hexagonal Laves phase YbOs2
functional: DFT (r2SCAN)
remark: metallic, and in good metals electrons carry most of the heat
B/G: 4.10
P-wave velocity V_P: 4.04 km s⁻¹
speed of sound (transverse waves): 1.73 km s⁻¹
v_m: 1.96 km s⁻¹
Debye temperature: 225 K
minimum lattice thermal conductivity: 0.62 W m⁻¹ K⁻¹

Zr3NiAl2N (Fd-3m)
functional: DFT (r2SCAN)
volume-normalised absorption cross-section of a small spherical particle in water over 400–700 nm: 16 μm²/μm³
volume-normalised absorption cross-section of a small spherical particle in water over 700–1350 nm: 5.2 μm²/μm³